Simulation summary

- dissociation of adsorbed Al(C2H5)2 into adsorbed Al(C2H5) and C2H5 on the (101) surface of θ-CuAl2, Al/Cu-terminated: harmonic transition-state theory on rev-vdW-DF2 (remark: this method missed its lab check on barriers) log10 of the forward rate constant in s⁻¹ (200 °C) 7.8, log10 of the forward rate constant in s⁻¹ (300 °C) 8.5, log10 of the forward rate constant in s⁻¹ (400 °C) 9.0, log10 of the backward rate constant in s⁻¹ (300 °C, per site at unit coverages) 7.3
- reaction Ti(N(CH3)2)2Cl2* → Ti(CH3NCH2)(N(CH3)2)Cl2* + H* on Al-terminated Al3Ti(110) precovered with 17.1 H per nm², slab area 1.4 × 10⁻¹⁴ cm² per cell: harmonic transition-state theory on r2SCAN+rVV10//rev-vdW-DF2 (remark: the same calculation in rev-vdW-DF2 missed its lab check on clean surfaces' barriers; the layer rearranges into a higher form than its reference, and a lower one may exist; the barrier may be far too high, as the path may not begin at the reactant's lowest pose; the search may have missed a lower arrangement of the layer; the barrier may be too low, as DFT didn't follow the whole path; may be too fast, as any rise to the separated fragments isn't counted) log10 of the forward rate constant in s⁻¹ (200 °C) -0.7, log10 of the forward rate constant in s⁻¹ (300 °C) 1.7, log10 of the forward rate constant in s⁻¹ (400 °C) 3.3
- elementary step acac* → CH3C(O)CHC(CH2)O* + H* on NiAl(100) (Al-terminated), acac: acetylacetonate: harmonic transition-state theory on RPBE//rev-vdW-DF2 log10 of the forward rate constant in s⁻¹ (200 °C) 6.5, log10 of the forward rate constant in s⁻¹ (300 °C) 7.6, log10 of the forward rate constant in s⁻¹ (400 °C) 8.4, log10 of the backward rate constant in s⁻¹ (300 °C, per site at unit coverages) 0.1
- reaction SiH3N(CH3)2* → N(CH3)2* + SiH3* on Ni/Si-terminated NiSi(111) precovered with 1.9 dmap per nm², 1.54 nm² cell, dmap: 1-dimethylamino-2-propoxide: harmonic transition-state theory on rev-vdW-DF2 (remark: this method missed its lab check on clean surfaces' barriers; an adsorbed state may be short-lived; the layer has a lower arrangement that the search missed; may be too fast, as any rise to the separated fragments isn't counted) log10 of the forward rate constant in s⁻¹ (200 °C) 9.4, log10 of the forward rate constant in s⁻¹ (300 °C) 10.0, log10 of the forward rate constant in s⁻¹ (400 °C) 10.5
- Al(C2H5)2I* → Al(C2H5)2* + I* on η2-CuAl(001) (Al/Cu-terminated, axis convention b < c < a): harmonic transition-state theory on r2SCAN+rVV10//rev-vdW-DF2 (remark: the same calculation in rev-vdW-DF2 missed its lab check on barriers; the saddle has no imaginary mode on a rigid slab) log10 of the forward rate constant in s⁻¹ (200 °C) 8.4, log10 of the forward rate constant in s⁻¹ (300 °C) 9.2, log10 of the forward rate constant in s⁻¹ (400 °C) 9.7, log10 of the backward rate constant in s⁻¹ (300 °C, per site at unit coverages) 10.0, log10 of the reaction probability per collision from the gas (300 °C) 0.0
- reaction RhO(EtCp)* → RhO* + (EtCp)* on Rh(211): harmonic transition-state theory on r2SCAN+rVV10//rev-vdW-DF2 (remark: the same calculation in rev-vdW-DF2 missed its lab check on barriers; a bond is so stretched that an adsorbate may be little more than its pieces; the slab's lower magnetic state isn't used) log10 of the forward rate constant in s⁻¹ (200 °C) 8.5, log10 of the forward rate constant in s⁻¹ (300 °C) 9.3, log10 of the forward rate constant in s⁻¹ (400 °C) 9.9
- reaction Ti(CH3CH(CH3)O)2* → Ti(CH3CH(CH3)O)* + CH3CH(CH3)O* on Si/Ti-terminated Ti5Si3(0001): harmonic transition-state theory on RPBE//rev-vdW-DF2 (remark: the program warned about an electronic state; the saddle has no imaginary mode on a rigid slab) log10 of the forward rate constant in s⁻¹ (200 °C) 4.3, log10 of the forward rate constant in s⁻¹ (300 °C) 5.7, log10 of the forward rate constant in s⁻¹ (400 °C) 6.7, log10 of the backward rate constant in s⁻¹ (300 °C, per site at unit coverages) 4.4
- the reaction Co(iPr-amd)2* → Co(iPr-amd)* + iPr-amd* on Si-terminated CoSi2(111) precovered with 2.0 N(CH3)2 per nm², 1.49 nm² cell, iPr-amd: N,N'-diisopropylacetamidinate: harmonic transition-state theory on optB88-vdW//rev-vdW-DF2 (remark: the same calculation in rev-vdW-DF2 missed its lab check on clean surfaces' barriers; a lower path may have been missed; only an estimate, as no saddle converged; may be too fast, as any rise to the separated fragments isn't counted) log10 of the forward rate constant in s⁻¹ (200 °C) 3.1, log10 of the forward rate constant in s⁻¹ (300 °C) 4.3, log10 of the forward rate constant in s⁻¹ (400 °C) 5.1, log10 of the reaction probability per collision from the gas (300 °C, if the layer doesn't block it) -0.4
- formation of AlI2* and I* from AlI3* on the Al/Co-terminated CoAl(110) slab with CH2CHCH2 preadsorbed at a surface density of 3.3 nm⁻², slab area 0.91 × 10⁻¹⁴ cm² per cell: harmonic transition-state theory on RPBE//rev-vdW-DF2 (remark: the barrier may be too high, as the path starts above the reactants' lowest state; the saddle has no imaginary mode on a rigid slab; may be too fast, as any rise to the separated fragments isn't counted; the reactant is unbound in this method, so this means little) log10 of the forward rate constant in s⁻¹ (200 °C) -3.9, log10 of the forward rate constant in s⁻¹ (300 °C) -1.1, log10 of the forward rate constant in s⁻¹ (400 °C) 0.8
- reaction Ru(cymene)(chd)* → Ru(chd)* + cymene* on Ru(10-15) precovered with 11.8 H per nm², 1.69 nm² cell, chd: 1,3-cyclohexadiene, cymene: p-cymene: harmonic transition-state theory on r2SCAN+rVV10//rev-vdW-DF2 (remark: the same calculation in rev-vdW-DF2 missed its lab check on clean surfaces' barriers; an adsorbate's ring lies on the surface, and has nearly left its metal; an adsorbed state may be short-lived; it may split as it lands; the barrier may be far too high, as the path may not begin at the reactant's lowest pose; the barrier may be far too high, as the top wasn't joined to the reactant; no saddle, as the path falls straight to the products; may be too fast, as any rise to the separated fragments isn't counted) log10 of the forward rate constant in s⁻¹ (200 °C) 6.3, log10 of the forward rate constant in s⁻¹ (300 °C) 7.5, log10 of the forward rate constant in s⁻¹ (400 °C) 8.3
- reaction Co(Me-amd)2* → Co(CH3NC(CH3)NCH2)(Me-amd)* + H* on Co/Si-terminated CoSi(100) precovered with 5.1 CH3 per nm², 1.56 nm² cell, Me-amd: N,N'-dimethylacetamidinate: harmonic transition-state theory on r2SCAN+rVV10//rev-vdW-DF2 (remark: the same calculation in rev-vdW-DF2 missed its lab check on clean surfaces' barriers; the energy of spin polarization is rev-vdW-DF2's; the slab's lower magnetic state isn't used; may be too fast, as any rise to the separated fragments isn't counted; may be bound too weakly, as this method favours another spin) log10 of the forward rate constant in s⁻¹ (200 °C) 1.8, log10 of the forward rate constant in s⁻¹ (300 °C) 3.7, log10 of the forward rate constant in s⁻¹ (400 °C) 5.0
- CHNH* → CH* + NH* on aluminum-terminated D0₂₃-phase ZrAl3(110): harmonic transition-state theory on optB88-vdW//rev-vdW-DF2 (remark: the same calculation in rev-vdW-DF2 missed its lab check on barriers) log10 of the forward rate constant in s⁻¹ (200 °C) 6.4, log10 of the forward rate constant in s⁻¹ (300 °C) 7.7, log10 of the forward rate constant in s⁻¹ (400 °C) 8.5, log10 of the backward rate constant in s⁻¹ (300 °C, per site at unit coverages) -3.0
- reaction Ir(EtCp)(CO)2* → Ir(cyclo[C(CHCH3)CHCHCHCH])(CO)2* + H* on Ir(111) precovered with 7.4 O per nm², slab area 1.61 × 10⁻¹⁴ cm² per cell: harmonic transition-state theory on r2SCAN+rVV10//rev-vdW-DF2 (remark: the same calculation in rev-vdW-DF2 missed its lab check on clean surfaces' barriers; may be too fast, as any rise to the separated fragments isn't counted) log10 of the forward rate constant in s⁻¹ (200 °C) 4.8, log10 of the forward rate constant in s⁻¹ (300 °C) 6.2, log10 of the forward rate constant in s⁻¹ (400 °C) 7.2, log10 of the reaction probability per collision from the gas (300 °C, if the layer doesn't block it) 0.0
- reaction HfHCpCl2* → HfCpCl2* + H* on Hf/N-terminated HfN(100): harmonic transition-state theory on optB88-vdW//rev-vdW-DF2 (remark: the same calculation in rev-vdW-DF2 missed its lab check on barriers) log10 of the forward rate constant in s⁻¹ (200 °C) 3.2, log10 of the forward rate constant in s⁻¹ (300 °C) 5.0, log10 of the forward rate constant in s⁻¹ (400 °C) 6.3, log10 of the backward rate constant in s⁻¹ (300 °C, per site at unit coverages) 10.0
- the reaction Ni(CH3NC(CH3)NCH2)(Me-amd)* → Ni(Me-amd)* + CH3NC(CH3)NCH2* on Ni(111), Me-amd: N,N'-dimethylacetamidinate: harmonic transition-state theory on optB88-vdW//rev-vdW-DF2 (remark: the same calculation in rev-vdW-DF2 missed its lab check on barriers; the barrier may be too low, as DFT didn't follow the whole path; DFT didn't follow the whole path) log10 of the forward rate constant in s⁻¹ (200 °C) 4.9, log10 of the forward rate constant in s⁻¹ (300 °C) 6.7, log10 of the forward rate constant in s⁻¹ (400 °C) 7.9, log10 of the backward rate constant in s⁻¹ (300 °C, per site at unit coverages) 5.3
- reaction Mo((CH3)3CN)2Cl2* → Mo(CH3C(CH2)(CH3)N)((CH3)3CN)Cl2* + H* on Mo(110) precovered with 9.1 CO per nm², slab area 1.75 × 10⁻¹⁴ cm² per cell: harmonic transition-state theory on r2SCAN+rVV10//rev-vdW-DF2 (remark: the same calculation in rev-vdW-DF2 missed its lab check on clean surfaces' barriers; the surface itself rearranges; the layer rearranges into a higher form than its reference, and a lower one may exist; it may split as it lands; a ligand has nearly left the adsorbed molecule; may be too fast, as any rise to the separated fragments isn't counted) log10 of the forward rate constant in s⁻¹ (200 °C) 4.9, log10 of the forward rate constant in s⁻¹ (300 °C) 6.3, log10 of the forward rate constant in s⁻¹ (400 °C) 7.4
- the reaction CH3CCH* → CH2CCH* + H* on Si/Ti-terminated C54-TiSi2(131) (axes a < b < c): harmonic transition-state theory on r2SCAN+rVV10//rev-vdW-DF2 (remark: the same calculation in rev-vdW-DF2 missed its lab check on barriers) log10 of the forward rate constant in s⁻¹ (200 °C) 6.1, log10 of the forward rate constant in s⁻¹ (300 °C) 7.2, log10 of the forward rate constant in s⁻¹ (400 °C) 8.0, log10 of the backward rate constant in s⁻¹ (300 °C, per site at unit coverages) 7.8, log10 of the reaction probability per collision from the gas (300 °C) 0.0
- dissociation of adsorbed Si2H6 into adsorbed SiH3SiH2 and H on I-covered, Si-terminated tetragonal MoSi2(112) (5.6 I nm⁻²), slab area 1.24 × 10⁻¹⁴ cm² per cell: harmonic transition-state theory on rev-vdW-DF2 (remark: this method missed its lab check on clean surfaces' barriers; the surface itself rearranges; the barrier may be far too high, as the path may not begin at the reactant's lowest pose; the layer rearranges into a higher form than its reference, and a lower one may exist; the search may have missed a lower arrangement of the layer) log10 of the forward rate constant in s⁻¹ (200 °C) 3.6, log10 of the forward rate constant in s⁻¹ (300 °C) 4.9, log10 of the forward rate constant in s⁻¹ (400 °C) 5.8
- the reaction Al(CH3CH(CH2)CH3)3F* + RuF4* → Al(CH3CH(CH2)CH3)2F* + Ru(CH3CH(CH2)CH3)F4* on Al/Ru-terminated RuAl(110): harmonic transition-state theory on r2SCAN+rVV10//rev-vdW-DF2 (remark: the same calculation in rev-vdW-DF2 missed its lab check on barriers; the energy of spin polarization is rev-vdW-DF2's; the barrier may be too low, as DFT didn't follow the whole path; the slab's lower magnetic state isn't used) log10 of the forward rate constant in s⁻¹ (200 °C, per site at unit coverages) 4.2, log10 of the forward rate constant in s⁻¹ (300 °C, per site at unit coverages) 5.8, log10 of the forward rate constant in s⁻¹ (400 °C, per site at unit coverages) 7.0
- bond scission in SiFCH3* to give CH3* and SiF* on ZrSi2(021) with Si termination (axis convention c < a < b): harmonic transition-state theory on r2SCAN+rVV10//rev-vdW-DF2 (remark: the same calculation in rev-vdW-DF2 missed its lab check on barriers) log10 of the forward rate constant in s⁻¹ (200 °C) -2.7, log10 of the forward rate constant in s⁻¹ (300 °C) -0.1, log10 of the forward rate constant in s⁻¹ (400 °C) 1.7, log10 of the backward rate constant in s⁻¹ (300 °C, per site at unit coverages) -4.8
- SiH3CH3* → SiH2CH3* + H* on Si-terminated PtSi(011) (b < a < c) with 6.3 Cl nm⁻² preadsorbed, slab area 1.58 × 10⁻¹⁴ cm² per cell: harmonic transition-state theory on r2SCAN+rVV10//rev-vdW-DF2 (remark: the same calculation in rev-vdW-DF2 missed its lab check on clean surfaces' barriers; the surface itself rearranges) log10 of the forward rate constant in s⁻¹ (200 °C) 5.3, log10 of the forward rate constant in s⁻¹ (300 °C) 6.2, log10 of the forward rate constant in s⁻¹ (400 °C) 6.9, log10 of the backward rate constant in s⁻¹ (300 °C, per site at unit coverages) 7.0, log10 of the reaction probability per collision from the gas (300 °C, if the layer doesn't block it) -7.1
- reaction Al(N(CH3)2)3* → Al(N(CH3)2)2* + N(CH3)2* on Al/Sc-terminated Al3Sc(111) precovered with 15.3 Al per nm², slab area 2.03 × 10⁻¹⁴ cm² per cell: harmonic transition-state theory on rev-vdW-DF2 (remark: this method missed its lab check on clean surfaces' barriers; the surface itself rearranges; the layer rearranges into a higher form than its reference, and a lower one may exist; may be too fast, as any rise to the separated fragments isn't counted) log10 of the forward rate constant in s⁻¹ (200 °C) 4.7, log10 of the forward rate constant in s⁻¹ (300 °C) 6.3, log10 of the forward rate constant in s⁻¹ (400 °C) 7.3, log10 of the reaction probability per collision from the gas (300 °C) 0.0
- SiHI3* → SiHI2* + I* on the Ni-terminated δ-Ni2Si(100) surface (b < a < c setting) with 15.3 Si/nm² preadsorbed, slab area 1.05 × 10⁻¹⁴ cm² per cell: harmonic transition-state theory on rev-vdW-DF2 (remark: this method missed its lab check on clean surfaces' barriers) log10 of the forward rate constant in s⁻¹ (200 °C) 8.5, log10 of the forward rate constant in s⁻¹ (300 °C) 9.2, log10 of the forward rate constant in s⁻¹ (400 °C) 9.7, log10 of the backward rate constant in s⁻¹ (300 °C, per site at unit coverages) -0.9, log10 of the reaction probability per collision from the gas (300 °C) -1.9
- SiH2Cl2* → SiHCl2* + H* on F-precovered, Si-terminated Mo3Si(110) (14.8 F/nm²), slab area 1.35 × 10⁻¹⁴ cm² per cell: harmonic transition-state theory on r2SCAN+rVV10//rev-vdW-DF2 (remark: the same calculation in rev-vdW-DF2 missed its lab check on clean surfaces' barriers; the surface itself rearranges; the layer rearranges into a lower form than its reference; it may split as it lands; the layer has a lower arrangement that the search missed; counts from the reactant's rearranged layer; may include a further rebuilding of the surface) log10 of the forward rate constant in s⁻¹ (200 °C) -2.3, log10 of the forward rate constant in s⁻¹ (300 °C) 0.1, log10 of the forward rate constant in s⁻¹ (400 °C) 1.8
- formation of SiH3SiHSiH3* and H* from adsorbed Si3H8 on (010)-oriented ScSi with Sc/Si surface termination (Miller indices for c < a < b): harmonic transition-state theory on optB88-vdW//rev-vdW-DF2 (remark: the same calculation in rev-vdW-DF2 missed its lab check on barriers; it probably has a faster way to split) log10 of the forward rate constant in s⁻¹ (200 °C) 10.5, log10 of the forward rate constant in s⁻¹ (300 °C) 11.3, log10 of the forward rate constant in s⁻¹ (400 °C) 11.9, log10 of the backward rate constant in s⁻¹ (300 °C, per site at unit coverages) 8.0, log10 of the reaction probability per collision from the gas (300 °C) 0.0
- CH3CHCH2(ads) → CH3CCH2(ads) + H(ads) on Al-terminated Ni2Al3(10-11): harmonic transition-state theory on rev-vdW-DF2 (remark: this method missed its lab check on barriers) log10 of the forward rate constant in s⁻¹ (200 °C) 1.5, log10 of the forward rate constant in s⁻¹ (300 °C) 3.6, log10 of the forward rate constant in s⁻¹ (400 °C) 5.0, log10 of the backward rate constant in s⁻¹ (300 °C, per site at unit coverages) 6.1, log10 of the reaction probability per collision from the gas (300 °C) -0.5
- the reaction Co(iPr-amd)2* + H* → Co(iPr-amd)* + HiPr-amd* on Co(0001), HiPr-amd: N,N'-diisopropylacetamidine, iPr-amd: N,N'-diisopropylacetamidinate: harmonic transition-state theory on RPBE//rev-vdW-DF2 (remark: a lower minimum lies just before the saddle; DFT didn't follow the whole path) log10 of the forward rate constant in s⁻¹ (200 °C, per site at unit coverages) 6.7, log10 of the forward rate constant in s⁻¹ (300 °C, per site at unit coverages) 8.0, log10 of the forward rate constant in s⁻¹ (400 °C, per site at unit coverages) 9.0
- reaction AlH3(N(CH3)3)* → AlH3* + N(CH3)3* on Al/Ir-terminated IrAl(110) precovered with 6.8 Cl per nm², slab area 1.02 × 10⁻¹⁴ cm² per cell: harmonic transition-state theory on rev-vdW-DF2 (remark: this method missed its lab check on clean surfaces' barriers; it may split as it lands; may be too fast, as any rise to the separated fragments isn't counted) log10 of the forward rate constant in s⁻¹ (200 °C) 5.6, log10 of the forward rate constant in s⁻¹ (300 °C) 7.1, log10 of the forward rate constant in s⁻¹ (400 °C) 8.2